Ni2PtP [Cmcm] was studied in DFT (LDA), where its net magnetization equals 0.00 μ_B/atom.
Within DFT (r2SCAN), CdZnSeS [Pna21] is found to have a net magnetization of 0.00 μ_B/atom.